1. (101) face of α-cristobalite (SiO2) bearing 4.9 single silanols (≡Si–OH) per square nanometre, reaction O-InMe2* + H2O2 → O-InMe(OMe)* + H2O (oxidant's insertion; following O-H* + InMe3 → O-InMe2* + CH4; the grafted In is bonded to one O and one OH of the surface), 1.63 nm² supercell: HSE06-D3(BJ)//r2SCAN+rVV10 (remark: not checked against measurements; a higher saddle may lie on the way; other bonds change too) activation barrier (from the adsorbed state) 1.44 eV, transition-state energy (relative to the separated reactants) 0.62 eV, reverse barrier (from an intermediate) 4.91 eV